DFT results

When BAs (F-43m) with Si on 3.12% of the B sites (1.1×10²¹ cm⁻³) (periodic array of neutral dopants, at the undoped r2SCAN lattice, no spin-orbit coupling) is calculated with r2SCAN (remark: the same calculation in HSE06 missed its lab check), the EF relative to the VB edge is 1.590 eV, the optical m* for n-type carriers is 0.379 m0 and the unscreened plasma frequency is 2.04 eV.
When Se-substituted InSb (F-43m, 6.25% Se occupancy on the Sb site, 9.0×10²⁰ cm⁻³) (periodic array of neutral dopants, at the undoped r2SCAN+rVV10 lattice, no spin-orbit coupling) is calculated with r2SCAN (remark: the same calculation in HSE06 missed its lab check; the Fermi level is uncertain; the doped cell's gap is inverted; the sampled k-points may miss some valleys), the EF relative to the VB edge is 1.092 eV and the doping-induced increase in optical bandgap is 1.061 eV.
We ran HSE06 on r2SCAN geometries on rhombohedral InGaZnO₄ (R3m) with Ta substituting for 11.1% of the Zn (1.4×10²¹ dopants per cm³) (crystal with Ga and Zn in separate layers, periodic array of neutral dopants, at the undoped r2SCAN lattice, site symmetry m, no spin-orbit coupling) (remark: this method missed its lab check; another form is close in energy, and other methods may prefer it) and found that its EF relative to the VB edge is 4.806 eV, its doping-induced increase in optical bandgap is 1.817 eV, its optical m* for n-type carriers is 0.594 m0 and its unscreened plasma frequency is 2.51 eV.
When hafnium-doped In₂O₃ (Ia-3) containing 4.8×10²⁰ cm⁻³ of substitutional Hf_In (1.56% of that sublattice) (periodic array of neutral dopants, site beside 6 O, at the undoped r2SCAN lattice, site symmetry 2, no spin-orbit coupling) is calculated with TASK on r2SCAN geometries (remark: the same calculation in HSE06 missed its lab check; another form is close in energy, and other methods may prefer it), the EF relative to the VB edge is 3.434 eV, the doping-induced increase in optical bandgap is 0.778 eV, the optical m* for n-type carriers is 0.350 m0 and the unscreened plasma frequency is 1.37 eV.
We ran r2SCAN on Ge-substituted BP (F-43m, 1.56% Ge occupancy on the B site, 6.7×10²⁰ cm⁻³) (periodic array of neutral dopants, at the undoped r2SCAN lattice, no spin-orbit coupling) (remark: the same calculation in HSE06 missed its lab check) and found that its EF relative to the VB edge is 1.536 eV, its optical m* for n-type carriers is 0.376 m0 and its unscreened plasma frequency is 1.57 eV.
We ran LAK on r2SCAN geometries on α-phase Ga₂O₃ (space group R-3c) with 3.12% of the Ga atoms replaced by Hf (1.3×10²¹ cm⁻³) (periodic array of neutral dopants, at the undoped r2SCAN lattice, no spin-orbit coupling) (remark: the same calculation in HSE06 missed its lab check) and found that its EF relative to the VB edge is 5.168 eV, its optical m* for n-type carriers is 0.449 m0 and its unscreened plasma frequency is 2.00 eV.
When ZnO (space group P63mc) with 1.39% Y occupancy of the Zn sites (5.9×10²⁰ Y atoms per cm³) (periodic array of neutral dopants, at the undoped r2SCAN lattice, no spin-orbit coupling) is calculated with LAK on r2SCAN geometries (remark: the same calculation in HSE06 missed its lab check), the EF relative to the VB edge is 2.316 eV, the doping-induced increase in optical bandgap is 0.941 eV, the optical m* for n-type carriers is 0.401 m0 and the unscreened plasma frequency is 1.42 eV.
We ran TASK on r2SCAN geometries on AlAs (F-43m) with Si on 1.56% of the Al sites (3.4×10²⁰ cm⁻³) (periodic array of neutral dopants, at the undoped r2SCAN lattice, no spin-orbit coupling) (remark: the same calculation in HSE06 missed its lab check) and found that its EF relative to the VB edge is 2.610 eV, its optical m* for n-type carriers is 0.387 m0 and its unscreened plasma frequency is 1.10 eV.
When C-doped BP (F-43m, 3.12% of B sites substituted, 1.3×10²¹ cm⁻³) (periodic array of neutral dopants, at the undoped r2SCAN lattice, no spin-orbit coupling) is calculated with TASK on r2SCAN geometries (remark: the same calculation in HSE06 missed its lab check; the Fermi level is uncertain), the EF relative to the VB edge is 1.653 eV.
We ran TASK on r2SCAN geometries on MgZnO2 (Pmc21) with Al on 3.12% of the Mg sites (6.6×10²⁰ cm⁻³) (ordered alloy, periodic array of neutral dopants, at the undoped r2SCAN lattice, no spin-orbit coupling) (remark: the same calculation in HSE06 missed its lab check) and found that its EF relative to the VB edge is 4.383 eV, its doping-induced increase in optical bandgap is 0.610 eV, its optical m* for n-type carriers is 0.458 m0 and its unscreened plasma frequency is 1.41 eV.
When Te-substituted AlP (F-43m, 1.56% Te occupancy on the P site, 3.8×10²⁰ cm⁻³) (periodic array of neutral dopants, at the undoped r2SCAN lattice, no spin-orbit coupling) is calculated with HSE06 on r2SCAN geometries (remark: this method missed its lab check), the EF relative to the VB edge is 2.481 eV, the optical m* for n-type carriers is 0.367 m0 and the unscreened plasma frequency is 1.19 eV.
We ran r2SCAN on S-doped GaP (F-43m, 6.25% of P sites substituted, 1.5×10²¹ cm⁻³) (periodic array of neutral dopants, at the undoped r2SCAN lattice, no spin-orbit coupling) (remark: the same calculation in HSE06 missed its lab check; the sampled k-points may miss some valleys) and found that its EF relative to the VB edge is 2.176 eV, its optical m* for n-type carriers is 0.411 m0 and its unscreened plasma frequency is 2.27 eV.
We ran TASK on r2SCAN geometries on 2H-CdSe (P6₃mc) with I substituting for 2.78% of the Se, 4.9×10²⁰ cm⁻³ (periodic array of neutral dopants, at the undoped r2SCAN+rVV10 lattice, no spin-orbit coupling) (remark: the same calculation in HSE06 missed its lab check) and found that its EF relative to the VB edge is 3.014 eV, its doping-induced increase in optical bandgap is 1.077 eV, its optical m* for n-type carriers is 0.342 m0 and its unscreened plasma frequency is 1.40 eV.
When AlP (F-43m) with Se on 3.12% of the P sites (7.6×10²⁰ cm⁻³) (periodic array of neutral dopants, at the undoped r2SCAN lattice, no spin-orbit coupling) is calculated with TASK on r2SCAN geometries (remark: the same calculation in HSE06 missed its lab check), the EF relative to the VB edge is 2.822 eV, the optical m* for n-type carriers is 0.396 m0 and the unscreened plasma frequency is 1.63 eV.
When I-substituted In₂O₃ (Ia-3, 4.17% of the O sublattice, dopant concentration 1.9×10²¹ cm⁻³) (periodic array of neutral dopants, at the undoped r2SCAN lattice, no spin-orbit coupling) is calculated with TASK on r2SCAN geometries (remark: the same calculation in HSE06 missed its lab check), the EF relative to the VB edge is 4.245 eV, the doping-induced increase in optical bandgap is 1.610 eV, the optical m* for n-type carriers is 0.473 m0 and the unscreened plasma frequency is 2.36 eV.
We ran TASK on r2SCAN geometries on GaAlAs₂ (space group P-4m2) with 6.25% of the As atoms replaced by Se (1.4×10²¹ cm⁻³) (ordered alloy, periodic array of neutral dopants, at the undoped r2SCAN lattice, no spin-orbit coupling) (remark: the same calculation in HSE06 missed its lab check; the sampled k-points may miss some valleys) and found that its EF relative to the VB edge is 2.559 eV, its optical m* for n-type carriers is 0.389 m0 and its unscreened plasma frequency is 2.20 eV.